DFT results

| compound | space group | method | remark | result |
|---|---|---|---|---|
| Cr2Al3Y3O12 | Ia-3d, no. 230 | DFT (r2SCAN) | the magnetic order is undecided | largest local moment 2.45 μ_B; saturation magnetization 0.31 T; energy by which FM order is favored over the best competing order 0.0 meV per magnetic atom |
| BaFe2O(PO4)2 | Pnma | r2SCAN+U | - | largest local moment 4.03 μ_B; saturation magnetization 0.00 T; energy by which FM order is favored over the best competing order -88 meV per magnetic atom |
| Sc7La8CaO24 | P-1, no. 2 | hybrid DFT (HSE06) | the magnetic order is undecided | largest local moment 0.31 μ_B; saturation magnetization 0.02 T |
| In24PdAs7Se24 | P1, no. 1 | r2SCAN+rVV10 | the magnetic order is undecided | largest local moment 0.08 μ_B; saturation magnetization 0.01 T |
| RbBaMn4As4 | P4/mmm | DFT (r2SCAN) | - | largest local moment 3.87 μ_B; saturation magnetization 0.00 T; Fermi-level spin polarization magnitude 0.00 %; energy by which FM order is favored over the best competing order -302 meV per magnetic atom |
| V2GaO4 | I4_1/amd, no. 141 | DFT (r2SCAN) | - | largest local moment 1.78 μ_B; saturation magnetization 0.00 T; Fermi-level spin polarization magnitude 0.00 %; energy by which FM order is favored over the best competing order -186 meV per magnetic atom |
| Ga4PuLi | P-6m2, no. 187 | r2SCAN+rVV10 | the magnetic order is undecided | largest local moment 4.89 μ_B; saturation magnetization 0.54 T; Fermi-level spin polarization magnitude 84 % |
| Y8MnSc7O24 | P-1 | r2SCAN0 | the magnetic order is undecided | largest local moment 3.36 μ_B; saturation magnetization 0.10 T; energy by which FM order is favored over the best competing order 0.0 meV per magnetic atom |